Formula; System; Method; Remark; Result
two-atom system of uncharged Mn and Cu in free space; lowest electronic state found, classical scattering by the repulsive part of the potential, by centre-of-mass energy; scalar-relativistic MP2; "not checked against measurements; less sure, as one determinant describes the pair poorly"; "σ_m at 100 eV 3.25 Å²; σ_m at 300 eV 1.98 Å²; σ_m at 1000 eV 1.06 Å²; σ_m at 3000 eV 0.560 Å²"
two-atom system of uncharged Ni and Cs in free space; lowest electronic state found, classical scattering by the repulsive part of the potential, by centre-of-mass energy; scalar-relativistic CCSD(T); "not checked against measurements; less sure, as one determinant describes the pair poorly"; "σ_m at 100 eV 4.28 Å²; σ_m at 300 eV 2.78 Å²; σ_m at 1000 eV 1.57 Å²; σ_m at 3000 eV 0.830 Å²"
two-atom system of uncharged V and Ir in free space; lowest electronic state found, classical scattering by the repulsive part of the potential, by centre-of-mass energy; scalar-relativistic ωB97M-V; not checked against measurements; "σ_m at 100 eV 3.97 Å²; σ_m at 300 eV 2.64 Å²; σ_m at 1000 eV 1.54 Å²; σ_m at 3000 eV 0.839 Å²"
an isolated pair of neutral Os and Bi atoms; lowest electronic state found, classical scattering by the repulsive part of the potential, by centre-of-mass energy; scalar-relativistic MP2; "not checked against measurements; less sure, as one determinant describes the pair poorly"; "σ_m at 100 eV 6.10 Å²; σ_m at 300 eV 4.06 Å²"
two-atom system of uncharged B and Cr in free space; lowest electronic state found, classical scattering by the repulsive part of the potential, by centre-of-mass energy; scalar-relativistic ωB97M-V; not checked against measurements; "σ_m at 100 eV 1.78 Å²; σ_m at 300 eV 1.00 Å²; σ_m at 1000 eV 0.426 Å²; σ_m at 3000 eV 0.169 Å²"
an isolated pair of neutral K and Te atoms; lowest electronic state found, classical scattering by the repulsive part of the potential, by centre-of-mass energy; scalar-relativistic LDA; not checked against measurements; "σ_m at 100 eV 4.83 Å²; σ_m at 300 eV 2.86 Å²; σ_m at 1000 eV 1.43 Å²; σ_m at 3000 eV 0.703 Å²"
two-atom system of uncharged Na and Sc in free space; lowest electronic state found, classical scattering by the repulsive part of the potential, by centre-of-mass energy; scalar-relativistic CCSD(T); not checked against measurements; "σ_m at 100 eV 2.92 Å²; σ_m at 300 eV 1.49 Å²; σ_m at 1000 eV 0.690 Å²; σ_m at 3000 eV 0.292 Å²"
two-atom system of uncharged F and Cd in free space; lowest electronic state found, classical scattering by the repulsive part of the potential, by centre-of-mass energy; scalar-relativistic MP2; not checked against measurements; "σ_m at 100 eV 3.11 Å²; σ_m at 300 eV 1.83 Å²; σ_m at 1000 eV 0.918 Å²; σ_m at 3000 eV 0.426 Å²"
two-atom system of uncharged P and Cd in free space; lowest electronic state found, classical scattering by the repulsive part of the potential, by centre-of-mass energy; scalar-relativistic Hartree-Fock; not checked against measurements; "σ_m at 100 eV 3.87 Å²; σ_m at 300 eV 2.36 Å²; σ_m at 1000 eV 1.24 Å²; σ_m at 3000 eV 0.593 Å²"
an isolated pair of neutral Rh and Hg atoms; lowest electronic state found, classical scattering by the repulsive part of the potential, by centre-of-mass energy; scalar-relativistic LDA; not checked against measurements; "σ_m at 100 eV 5.46 Å²; σ_m at 300 eV 3.58 Å²; σ_m at 1000 eV 2.08 Å²; σ_m at 3000 eV 1.18 Å²"
an isolated pair of neutral He and Au atoms; lowest electronic state found, classical scattering by the repulsive part of the potential, by centre-of-mass energy; scalar-relativistic ωB97M-V; not checked against measurements; "σ_m at 100 eV 1.74 Å²; σ_m at 300 eV 0.929 Å²; σ_m at 1000 eV 0.408 Å²; σ_m at 3000 eV 0.163 Å²"
two-atom system of uncharged Ge and Tc in free space; lowest electronic state found, classical scattering by the repulsive part of the potential, by centre-of-mass energy; scalar-relativistic MP2; "not checked against measurements; less sure, as one determinant describes the pair poorly"; "σ_m at 100 eV 4.32 Å²; σ_m at 300 eV 2.71 Å²; σ_m at 1000 eV 1.47 Å²"
two-atom system of uncharged Cl and Au in free space; lowest electronic state found, classical scattering by the repulsive part of the potential, by centre-of-mass energy; scalar-relativistic ωB97M-V; not checked against measurements; "σ_m at 100 eV 4.17 Å²; σ_m at 300 eV 2.64 Å²; σ_m at 1000 eV 1.46 Å²; σ_m at 3000 eV 0.748 Å²"
two-atom system of uncharged K and Nb in free space; lowest electronic state found, classical scattering by the repulsive part of the potential, by centre-of-mass energy; scalar-relativistic ωB97M-V; not checked against measurements; "σ_m at 100 eV 4.17 Å²; σ_m at 300 eV 2.50 Å²; σ_m at 1000 eV 1.28 Å²; σ_m at 3000 eV 0.614 Å²"
an isolated pair of neutral Cl and Cu atoms; lowest electronic state found, classical scattering by the repulsive part of the potential, by centre-of-mass energy; scalar-relativistic CCSD(T); not checked against measurements; "σ_m at 100 eV 2.98 Å²; σ_m at 300 eV 1.80 Å²; σ_m at 1000 eV 0.963 Å²; σ_m at 3000 eV 0.459 Å²"
two-atom system of uncharged Ne and Sr in free space; lowest electronic state found, classical scattering by the repulsive part of the potential, by centre-of-mass energy; scalar-relativistic PBE0; not checked against measurements; "σ_m at 100 eV 3.14 Å²; σ_m at 300 eV 1.79 Å²; σ_m at 1000 eV 0.883 Å²; σ_m at 3000 eV 0.396 Å²"